Computed values

compound, space group, case, functional, remark, formation energy [eV]
Li2MgRuO4, P2/m, "neutral Li interstitial, 32-atom cell, from the pure elements", vdW-DF-cx, doubtful: it includes the strain energy of another functional's geometry, -0.62
ZnInF5, C2/c, "neutral F vacancy (site 2 of 3), 28-atom cell, from the pure elements", DFT-HSE06, doubtful: it includes the strain energy of another functional's geometry, 5.32
Ba2WInO6, Fm-3m, "neutral H interstitial, 30-atom cell, from the pure elements", DFT-HSE06, doubtful: it includes the strain energy of another functional's geometry, 1.87
ZrHf₃S₅Te₃, Pm, "V_Te⁰ (next to 1 Hf and 2 Zr), 24-atom cell, from the pure elements", PET-OMat-S (machine-learned potential), doubtful: it includes the strain energy of another functional's geometry, 2.13
MoWGeSi₃, P4/mmm, "V_Si⁰ (next to 1 Mo, 5 Si and 4 W), 48-atom cell, from the pure elements", DFT-r2SCAN, -, 2.80
Hf-Zr-Nb-Sn compound HfZrNb₂Sn₂, I4mm, "Nb_Sn⁰ (next to 1 Hf, 4 Nb and 4 Zr), 30-atom cell, from the pure elements", PET-MAD-S 1.6 (machine-learned potential), -, 2.80
ilmenite-type sodium manganese trichloride, -, "Clᵢ⁰, 30-atom cell, from the pure elements", DFT-HSE06, doubtful: it includes the strain energy of another functional's geometry, 1.68
W-Ru-Cu-Al compound W₂RuCuAl₄, Pmm2, "V_Al⁰ (next to 6 Al, 2 Ru and 4 W), 32-atom cell, from the pure elements", DFT-r2SCAN, -, 2.55
La-Ga-Sn compound La₅Ga₂Sn, I4/mcm, "Ga_La⁰ (14-fold site), 32-atom cell, from the pure elements", DFT-r2SCAN, -, 0.59
Zr2CoNi9, P4/mmm, "neutral Zr vacancy, 48-atom cell, from the pure elements", BEEF-vdW, doubtful: it includes the strain energy of another functional's geometry, 2.90
Al₇GaAs₄Sb₄, R3m, "Al_As⁰ (site 4 of 4), 48-atom cell, from the pure elements", SevenNet-0 (machine-learned potential), -, 2.10
Y₈CGe₃Te₄, R3̄m, "V_Te⁰ (site 2 of 2), 32-atom cell, from the pure elements", DFT-r2SCAN, -, 3.92
Cd2Hg3ZnS6, P3m1, "neutral Cd-on-Zn antisite, 48-atom cell, from the pure elements", DFT-r2SCAN, -, 0.02
Fe-Rh-Au-Ga compound FeRh₄AuGa₂, P4/mmm, "Fe_Au⁰, 32-atom cell, from the pure elements", DFT-PBEsol, -, -0.40
Na4TiO4, P-1, "neutral O vacancy (site 4 of 4), 36-atom cell, from the pure elements", r2SCAN+D3(BJ), -, 6.03
Au3Ag12In, P4/mmm, "neutral Kr interstitial, 32-atom cell, from the pure elements", r2SCAN+rVV10, doubtful: it includes the strain energy of another functional's geometry, 6.83
KLaIn₂Cl₆ (potassium lanthanum indium chloride), R3, "Hᵢ⁰, 30-atom cell, from the pure elements", SevenNet-l3i5 (machine-learned potential), -, 0.85
Cd₆SnO₈ (cadmium tin oxide), Fm3̄m, "Hᵢ⁰, 30-atom cell, from the pure elements", rVV10, doubtful: it includes the strain energy of another functional's geometry, 0.06
In₅Al₃Sb₈ (indium aluminum antimonide), Cm, "V_Sb⁰ (site 6 of 8), 48-atom cell, from the pure elements", MS-PBEl, doubtful: it includes the strain energy of another functional's geometry, 1.94
BaIn₂O₄ (barium indium oxide), Fd3̄m, "V_Ba⁰, 28-atom cell, from the pure elements", DFT-r2SCAN, -, 8.70
Sr-Pd-Ag-Bi compound Sr₂Pd₃AgBi₄, P4̄m2, "Agᵢ⁰, 30-atom cell, from the pure elements", vdW-DF-cx, doubtful: it includes the strain energy of another functional's geometry, 0.80
Ti3MoNi4Si4, Pm, "neutral Ti vacancy (site 2 of 3), 24-atom cell, from the pure elements", DFT-PBEsol, -, 3.31
Y-Au-In compound Y₄Au₅In, P4/mmm, "Y_Au⁰ (next to 6 Au and 8 Y), 40-atom cell, from the pure elements", SCAN+rVV10, doubtful: it includes the strain energy of another functional's geometry, 2.87
Sc-Ta-Fe compound ScTaFe₄, F4̄3m, "V_Ta⁰, 24-atom cell, from the pure elements", DFT-HSE06, doubtful: it includes the strain energy of another functional's geometry, 3.70